DFT results

HSEsol gives Zn5BeSe4Br4 [P-42m] a net magnetization of 0.00 μ_B/atom. DFT-r2SCAN gives Li5Si2B12 [C2, monoclinic] a net magnetization of 0.00 μ_B/atom. DFT-r2SCAN gives LiY2Mg2AlB12 [Pmc21, orthorhombic] a net magnetization of 0.00 μ_B/atom. r²SCAN+U gives CsFeF6 [Cmmm] a net magnetization of 0.00 μ_B/atom. DFT-r2SCAN predicts that LuBiTe3 [Fddd, orthorhombic] has a net magnetization of 0.00 μ_B/atom. rev-vdW-DF2 gives LaI2 [I4/mmm, tetragonal] a net magnetization of 0.00 μ_B/atom. r²SCANh predicts that TiVO3 [R-3, rhombohedral] has a net magnetization of 0.00 μ_B/atom. DFT-PBEsol gives Ti5O9 [C2/m, monoclinic] a net magnetization of 0.00 μ_B/atom. DFT-r2SCAN predicts that BaW2ReN6 [Amm2, orthorhombic] has a net magnetization of 0.00 μ_B/atom. DFT-r2SCAN predicts that LaAgCd10 [I41/amd, tetragonal] has a net magnetization of 0.00 μ_B/atom. r²SCAN+rVV10 predicts that CdAs [Pbca, orthorhombic] has a net magnetization of 0.00 μ_B/atom. DFT-r2SCAN predicts that Ag8BrCl [Amm2, orthorhombic] has a net magnetization of 0.00 μ_B/atom. DFT-r2SCAN gives ScAlSi [Cmcm, orthorhombic] a net magnetization of 0.00 μ_B/atom. DFT-PBEsol gives W5Ge3 [I4/mcm, tetragonal] a net magnetization of 0.00 μ_B/atom. DFT-r2SCAN gives InAlSi2O6 [I41/a, tetragonal] a net magnetization of 0.00 μ_B/atom. DFT-PBEsol predicts that ScTi3N4 [Pm-3m] has a net magnetization of 0.00 μ_B/atom.